At the DFT (r2SCAN) level, CaMgTaN3 in Cc (carriers: electrons, per-atom: 0.02) shows a r2SCAN superconducting transition temperature at a doping of 0.02 electrons per atom of 14.7 K, a r2SCAN superconducting transition temperature from anisotropic theory with 0.02 added electrons per atom of 16.6 K, a λ (r2SCAN, electron doping of 0.02 e/atom) of 0.93 and an ω_log (r2SCAN, electron doping of 0.02 e/atom) of 21.7 meV.